[r2SCAN+rVV10] Nd11As12Se11 (Pm, No. 6), along: 1 0 0: ideal tensile strength σ_ideal = 4.2 GPa, strain at ultimate tensile strength (UTS) = 5 %
[r2SCAN+U+rVV10] BiCu2O4 (I41/a), along: 6 3 1: ideal tensile strength σ_ideal = 8.5 GPa, strain at ultimate tensile strength (UTS) = 12 %
[DFT (r2SCAN)] Cs2Ir5O10 (Amm2, No. 38), along: 1 0 0: ideal tensile strength σ_ideal = 2.2 GPa, strain at ultimate tensile strength (UTS) = 20 %